{"formula": "non-crystalline In–Ga–Zn oxide with [In]:[Ga]:[Zn] = 1:2:1", "case": "O atom (bonded to 1 In and 2 Ga; 3.23 Å from the defect) at interstitial H (charge +1; as a hydroxyl; nearest metals Zn at 2.4 Å, Ga at 2.5 Å, In at 2.7 Å, Zn at 2.8 Å and Zn at 2.9 Å)", "xc": "LAK on r²SCAN geometries", "remark": "such values missed their lab check; a learned potential made the glass", "quadrupole coupling C_Q of ¹⁷O [MHz]": 4.44}
{"formula": "a-InGaO (In:Ga = 2:1)", "case": "O atom (bonded to 2 In and 2 Ga; to 1 In and 2 Ga without the defect; 3.17 Å from the defect) at an O vacancy holding two H (charge +2; as one H on metal and a hydroxyl; the missing O was bonded to 2 In and 2 Ga; nearest metals Ga at 1.8 Å, Ga at 1.9 Å, In at 2.7 Å, In at 3.2 Å and Ga at 3.5 Å)", "xc": "HSE06 on r²SCAN geometries", "remark": "such values missed their lab check; a learned potential made the glass; includes a lasting rearrangement of the glass", "quadrupole coupling C_Q of ¹⁷O [MHz]": 3.79}
{"formula": "a-GaZnO (Ga:Zn = 2:1)", "case": "O atom (bonded to 2 Ga and 1 Zn at 1.84 to 1.93 Å), quenched structure 5, no defects", "xc": "LAK on r²SCAN geometries", "remark": "such values missed their lab check; a learned potential made the glass", "quadrupole coupling C_Q of ¹⁷O [MHz]": 4.01}
{"formula": "non-crystalline In–Ga–Zn oxide with [In]:[Ga]:[Zn] = 4:1:1", "case": "O atom (bonded to 3 In at 2.08 to 2.13 Å), quenched structure 6, no defects", "xc": "LAK on r²SCAN geometries", "remark": "such values missed their lab check; a learned potential made the glass", "quadrupole coupling C_Q of ¹⁷O [MHz]": 4.46}
{"formula": "non-crystalline In–Ga–Zn oxide with [In]:[Ga]:[Zn] = 2:3:1", "case": "O atom (bonded to 2 In, 1 Ga and 1 Zn; 3.43 Å from the defect) at an O vacancy holding two H (charge +2; as one H on metal and a hydroxyl; the missing O was bonded to 2 In and 1 Ga; nearest metals Ga at 1.8 Å, In at 2.1 Å, In at 2.5 Å, Ga at 2.9 Å and Zn at 3.1 Å)", "xc": "r²SCAN", "remark": "such values missed their lab check; a learned potential made the glass", "quadrupole coupling C_Q of ¹⁷O [MHz]": 2.16, "field-gradient asymmetry η": 0.38}
{"formula": "non-crystalline In–Ga–Zn oxide with [In]:[Ga]:[Zn] = 3:2:1", "case": "O atom (bonded to 1 In, 1 Ga and 1 Zn; 3.36 Å from the defect) at an O vacancy with one H 2.0 Å away (charge -1; as H on metal; the missing O was bonded to 3 In and 1 Ga; the metals nearest to the vacant site are Ga at 1.8 Å, In at 1.8 Å, In at 2.2 Å, In at 2.4 Å and Ga at 3.8 Å)", "xc": "r²SCAN", "remark": "such values missed their lab check; a learned potential made the glass; it may ionize in a larger cell; metals trap two of the electrons, and in HSE06 such forms are almost never as stable as charge +1", "quadrupole coupling C_Q of ¹⁷O [MHz]": 3.74, "field-gradient asymmetry η": 0.67}
{"formula": "non-crystalline In–Ga–Zn oxide with [In]:[Ga]:[Zn] = 4:2:3", "case": "O atom (bonded to 2 In and 1 Zn; to 3 In and 1 Zn without the defect; 3.00 Å from the defect) at an O vacancy with one H 2.8 Å away (charge -1; as H on metal; the missing O was bonded to 3 In; the metals nearest to the vacant site are In at 1.9 Å, In at 2.0 Å, In at 2.5 Å, In at 3.1 Å and In at 3.2 Å)", "xc": "HSE06 on r²SCAN geometries", "remark": "such values missed their lab check; a learned potential made the glass; metals trap two of the electrons, and in HSE06 such forms are almost never as stable as charge +1; the sign means little, as η is near 1", "quadrupole coupling C_Q of ¹⁷O [MHz]": -3.16}
{"formula": "am-In2O3", "case": "O atom (bonded to 4 In; 3.91 Å from the defect) at an O vacancy holding two H (charge 0; as two H on metals; the missing O was bonded to 3 In; nearest metals In at 2.2 Å, In at 2.3 Å, In at 2.4 Å, In at 3.2 Å and In at 3.2 Å)", "xc": "LAK on r²SCAN geometries", "remark": "such values missed their lab check; a learned potential made the glass", "quadrupole coupling C_Q of ¹⁷O [MHz]": -1.80}
{"formula": "a-InGaO (In:Ga = 1:2)", "case": "O atom (bonded to 3 Ga at 1.84 to 1.88 Å), quenched structure 4, no defects", "xc": "LAK on r²SCAN geometries", "remark": "such values missed their lab check; a learned potential made the glass", "quadrupole coupling C_Q of ¹⁷O [MHz]": 5.37}
{"formula": "a-GaZnO (Ga:Zn = 5:1)", "case": "O atom (bonded to 3 Ga; 3.00 Å from the defect) at an O vacancy with one H 3.9 Å away (charge +1; as H on metal; the missing O was bonded to 3 Ga; the metals nearest to the vacant site are Ga at 1.8 Å, Ga at 2.1 Å, Ga at 2.4 Å, Ga at 2.9 Å and Ga at 3.2 Å)", "xc": "r²SCAN", "remark": "such values missed their lab check; a learned potential made the glass", "quadrupole coupling C_Q of ¹⁷O [MHz]": 5.95, "field-gradient asymmetry η": 0.07}
{"formula": "amorphous In-Zn oxide (In:Zn = 2:1)", "case": "O atom (bonded to 2 In and 1 Zn at 1.93 to 2.22 Å), defect-free, quenched sample 4", "xc": "r²SCAN with semicore states", "remark": "such values missed their lab check; a learned potential made the glass", "quadrupole coupling C_Q of ¹⁷O [MHz]": 4.02}
{"formula": "a-InGaO (In:Ga = 1:5)", "case": "O atom (bonded to 1 In and 2 Ga; 2.62 Å from the defect) at interstitial H (charge -1; as H on metal; nearest metals Ga at 1.6 Å, Ga at 2.9 Å, In at 3.4 Å, In at 3.4 Å and Ga at 3.5 Å)", "xc": "LAK on r²SCAN geometries", "remark": "such values missed their lab check; a learned potential made the glass; usually not the lowest form at this charge", "quadrupole coupling C_Q of ¹⁷O [MHz]": 5.81}
{"formula": "am-Ga2O3", "case": "O atom (bonded to 3 Ga; 2.58 Å from the defect) at interstitial H (charge -1; as H on metal; nearest metals Ga at 1.6 Å, Ga at 1.8 Å, Ga at 2.8 Å, Ga at 2.9 Å and Ga at 3.0 Å)", "xc": "r²SCAN", "remark": "such values missed their lab check; a learned potential made the glass; usually not the lowest form at this charge", "quadrupole coupling C_Q of ¹⁷O [MHz]": 6.36, "field-gradient asymmetry η": 0.07}
{"formula": "non-crystalline In–Ga–Zn oxide with [In]:[Ga]:[Zn] = 3:1:2", "case": "O atom (bonded to 3 In; 2.61 Å from the defect) at an O vacancy with one H 2.3 Å away (charge -1; as H on metal; the missing O was bonded to 3 In and 1 Ga; the metals nearest to the vacant site are Ga at 1.8 Å, In at 2.1 Å, In at 2.3 Å, In at 2.7 Å and Zn at 3.0 Å)", "xc": "HSE06 on r²SCAN geometries", "remark": "such values missed their lab check; a learned potential made the glass; the structure isn't a minimum in HSE06; it may ionize in a larger cell; metals trap two of the electrons, and in HSE06 such forms are almost never as stable as charge +1", "quadrupole coupling C_Q of ¹⁷O [MHz]": 4.29}
{"formula": "non-crystalline In–Ga–Zn oxide with [In]:[Ga]:[Zn] = 1:1:2", "case": "O atom (bonded to 2 In and 1 Ga; to 2 In, 1 Ga and 1 Zn without the defect; 3.42 Å from the defect) at interstitial H (charge -1; as a hydroxyl; nearest metals Ga at 2.3 Å, Zn at 2.5 Å, Ga at 2.5 Å, Ga at 2.8 Å and Zn at 3.0 Å)", "xc": "LAK on r²SCAN geometries", "remark": "such values missed their lab check; a learned potential made the glass; metals trap two of the electrons, and in HSE06 such forms are almost never as stable as charge +1; includes a lasting rearrangement of the glass", "quadrupole coupling C_Q of ¹⁷O [MHz]": 4.70}
{"formula": "amorphous Ga-Zn oxide (Ga:Zn = 1:5)", "case": "O atom (bonded to 2 Ga and 1 Zn; 3.57 Å from the defect) at an O vacancy holding one H (charge +1; as H on metal; the missing O was bonded to 2 Ga and 1 Zn; nearest metals Ga at 1.9 Å, Ga at 2.0 Å, Zn at 2.6 Å, Zn at 3.0 Å and Zn at 3.4 Å)", "xc": "r²SCAN", "remark": "such values missed their lab check; a learned potential made the glass", "quadrupole coupling C_Q of ¹⁷O [MHz]": 5.38, "field-gradient asymmetry η": 0.59}